DFT results

r²SCAN predicts that CaTaN2 (R-3m) has a volume of 12.0 Å^3/atom. r²SCAN predicts that EuFH (Pnma) has a volume of 14.8 Å^3/atom. r2SCAN+rVV10 gives Ba2SiS4 (Pnma) a volume of 25.9 Å^3/atom. r2SCAN+rVV10 predicts that Cs3Li2Au3S4 (P2/m) has a volume of 28.3 Å^3/atom.